DFT results

According to vdW-DF2, a sheet of ScInS3 [P21/m] (1 layer) has a calculated direct band gap of 1.970 eV. In the lab, GaP0.6As0.4 (alloy, F-43m) shows a smallest direct gap of 2.16 eV (polycrystal, 1e+17 carriers per cm³, 300 K, electroreflectance). At the HISS level, the (100) surface of Ga5P3As2 [Imm2] (5.9 Å film) shows a calculated direct band gap of 1.478 eV. At the HSE06 level, the (311) surface of Ag3Te [Pm-3m] (7.7 Å film) shows a calculated direct band gap of 0.671 eV. According to PBEsol, the (010) surface plane of SrBiO$_2$Br [No. 11] (6.4 Å thick layer) (remark: doubtful: the cell's symmetry or starting geometry may have kept it from a lower structure) has a calculated direct band gap of 3.115 eV. According to HSE06, the (11$\bar{2}$0) surface plane of SnGe$_4$Se$_4$Te [No. 160] (4.0 Å thick layer) has a calculated direct band gap of 1.499 eV. According to HSE06, the (010) surface plane of sodium metagallate (NaGaO$_2$) [No. 33] (3.6 Å thick layer) has a calculated direct band gap of 3.777 eV. According to PBEsol, the (100) surface plane of Sc$_4$GeO$_8$ [No. 12] (10.1 Å thick layer) has a calculated direct band gap of 3.873 eV. At the r2SCAN+D3(BJ) level, CuC$_3$NH$_4$I [No. 2] shows a calculated direct band gap of 1.323 eV.